{"formula": "monoclinic MgF2·5H2O", "sg": "C2/c", "xc": "r2SCAN+D3", "magnetization M [μ_B/atom]": 0.00}
{"formula": "trigonal cesium osmium fluoride (Cs2OsF6)", "sg": "P-3m1", "xc": "DFT-r2SCAN", "remark": "the magnetic order is undecided", "magnetization M [μ_B/atom]": 0.00}
{"formula": "KPdF6", "sg": "R-3", "xc": "DFT-r2SCAN", "magnetization M [μ_B/atom]": 0.12}
{"formula": "orthorhombic H2MgO2", "sg": "Pmc2_1", "xc": "r2SCAN+rVV10", "magnetization M [μ_B/atom]": 0.00}
{"formula": "tetragonal cesium iron oxide (Cs4FeO4)", "sg": "P4_2/n", "xc": "DFT-PBE", "magnetization M [μ_B/atom]": 0.00}
{"formula": "monoclinic Cs3NiO6", "sg": "C2", "xc": "r2SCAN+U", "remark": "the magnetic order is undecided", "magnetization M [μ_B/atom]": 0.30}
{"formula": "orthorhombic iron niobium oxide (FeNbO4)", "sg": "P2_12_12", "xc": "r2SCAN+rVV10", "magnetization M [μ_B/atom]": 0.00}
{"formula": "orthorhombic intermetallic La3Pd4Zn4", "sg": "Immm", "xc": "DFT-r2SCAN", "magnetization M [μ_B/atom]": 0.00}
{"formula": "Rb2Au3", "sg": "Immm", "xc": "DFT-PBE", "magnetization M [μ_B/atom]": 0.00}
{"formula": "rhombohedral calcium lanthanum magnesium arsenide (Ca3La3Mg2As6)", "sg": "R3", "xc": "DFT-r2SCAN", "magnetization M [μ_B/atom]": 0.00}
{"formula": "monoclinic sodium silver tungsten oxide (Na4AgWO6)", "sg": "C2/m", "xc": "DFT-r2SCAN", "magnetization M [μ_B/atom]": 0.00}
{"formula": "monoclinic lithium copper platinum iodide (LiCuPtI6)", "sg": "C2", "xc": "r2SCAN+rVV10", "magnetization M [μ_B/atom]": 0.00}